{"compound": "bare α-Al2O3(0001) slab", "system": "ordered monolayer of the amine C10H6F17N (R-NH2 → RNH2*, R = 1H,1H,2H,2H-perfluorodecyl), areal density 3.41 nm⁻², 2-molecule supercell", "method": "r2SCAN+rVV10 on rev-vdW-DF2 geometries", "remark": "not checked against measurements", "SAM formation energy per molecule vs the unfunctionalized surface and gas-phase precursor (negative if exothermic) [eV]": -2.66}
{"compound": "bare Cu(111)", "system": "ordered monolayer of the thiol C12H26S (R-SH → RS* + ½ H2, R = dodecyl), 4.55 molecules per nm², 1 per cell", "method": "optB88-vdW on rev-vdW-DF2 geometries", "remark": "not checked against measurements; without the metal adatoms that real thiolates bind", "SAM formation energy per molecule vs the unfunctionalized surface and gas-phase precursor (negative if exothermic) [eV]": -2.45}
{"compound": "bare m-HfO2(-111) surface", "system": "ordered monolayer of the phosphonic acid C11H26NO3P (R-PO(OH)2 → RPO3H* + H*, R = 11-aminoundecyl, H* on a surface anion), areal density 2.29 nm⁻², 1-molecule supercell", "method": "optB88-vdW on rev-vdW-DF2 geometries", "remark": "not checked against measurements; protons moved, so the layer isn't quite the equation's product", "SAM formation energy per molecule vs the unfunctionalized surface and gas-phase precursor (negative if exothermic) [eV]": -4.86}
{"compound": "bare Ru(0001)", "system": "ordered monolayer of the alcohol C8H18O (R-OH → RO* + ½ H2, R = octyl), 5.29 molecules per nm², 1 per cell", "method": "optB88-vdW on rev-vdW-DF2 geometries", "remark": "not checked against measurements", "SAM formation energy per molecule vs the unfunctionalized surface and gas-phase precursor (negative if exothermic) [eV]": -1.60}
{"compound": "bare Mo(110) surface", "system": "ordered monolayer of the thiol C12H10S (R-SH → RS* + ½ H2, R = biphenyl-4-yl), areal density 4.09 nm⁻², 2-molecule supercell", "method": "r2SCAN+rVV10 on rev-vdW-DF2 geometries", "remark": "not checked against measurements", "SAM formation energy per molecule vs the unfunctionalized surface and gas-phase precursor (negative if exothermic) [eV]": -3.33, "work function of the unfunctionalized surface [eV]": 4.77}
{"compound": "clean TiO2 anatase (101)", "system": "ordered monolayer of the amine C18H39N (R-NH2 → RNH2*, R = octadecyl), areal density 5.17 nm⁻², 2-molecule supercell", "method": "optB88-vdW on rev-vdW-DF2 geometries", "remark": "not checked against measurements", "SAM formation energy per molecule vs the unfunctionalized surface and gas-phase precursor (negative if exothermic) [eV]": -3.24}
{"compound": "bare Au(111) surface", "system": "ordered monolayer of the thiol C10H5F17S (R-SH → RS* + ½ H2, R = 1H,1H,2H,2H-perfluorodecyl), areal density 2.75 nm⁻², 1-molecule supercell", "method": "rev-vdW-DF2", "remark": "not checked against measurements; without the metal adatoms that real thiolates bind; without the herringbone reconstruction", "SAM formation energy per molecule vs the unfunctionalized surface and gas-phase precursor (negative if exothermic) [eV]": -1.26, "reaction energy per unit area relative to the uncoated surface and gas-phase molecules (negative = favorable) [eV/nm²]": -3.5}
{"compound": "bare W(110) surface", "system": "ordered monolayer of the phosphonic acid C10H6F17O3P (R-PO(OH)2 → RPO3* + H2, R = 1H,1H,2H,2H-perfluorodecyl), areal density 3.54 nm⁻², 1-molecule supercell", "method": "BEEF-vdW on rev-vdW-DF2 geometries", "remark": "not checked against measurements", "SAM formation energy per molecule vs the unfunctionalized surface and gas-phase precursor (negative if exothermic) [eV]": -3.76, "work function of the unfunctionalized surface [eV]": 5.06}
{"compound": "unmodified Cu2O (111) surface", "system": "ordered monolayer of the carboxylic acid C13H10O2 (R-COOH → RCOO* + H*, R = biphenyl-4-yl, H* on a surface anion), areal density 3.23 nm⁻², 1-molecule supercell", "method": "r2SCAN+rVV10 on rev-vdW-DF2 geometries", "remark": "not checked against measurements; a non-stoichiometric surface may be more stable; protons moved, so the layer isn't quite the equation's product; includes a rearrangement of the surface", "SAM formation energy per molecule vs the unfunctionalized surface and gas-phase precursor (negative if exothermic) [eV]": -2.30}
{"compound": "α-cristobalite SiO2(101) (4.9 single silanols/nm²)", "system": "ordered monolayer of the silanetriol C7H10O3Si (O-H* + R-Si(OH)3 → O-Si(OH)2R* + H2O, R = benzyl), areal density 2.45 nm⁻², 1-molecule supercell", "method": "optB88-vdW on rev-vdW-DF2 geometries", "remark": "not checked against measurements; the silanes aren't cross-linked", "SAM formation energy per molecule vs the unfunctionalized surface and gas-phase precursor (negative if exothermic) [eV]": -1.35}